Computed values

Cr_N defect in a freestanding h-BN monolayer
functional: HSE06
remark: such sites, shapes and spins missed their lab check
distance from the Cr atom to its nearest neighbour, B (charge 0): 2.17 Å
Bader charge of the Cr atom (charge 0): 0.43 e
net spin moment (charge -1): 2 μB
distance from the Cr atom to its nearest neighbour, B (charge -1): 2.03 Å
Bader charge of the Cr atom (charge -1): 0.27 e